Computed values

yttrium(III) nitride (YN) (Fm-3m, no. 225), (001) surface plane, 14.5 Å thick film by DFT (PBEsol) (remark: doubtful: the gap is so narrow that the bands may be crossed or inverted) => theoretical bandgap 0.03 eV [measured: bulk YN (Fm-3m): band gap = 1.5 eV]
demicheleite-(I) (bismuth thioiodide) by HSE06@PBE => theoretical bandgap 2.51 eV [measured: optical gap = 1.58 eV (light polarised E perpendicular to c)]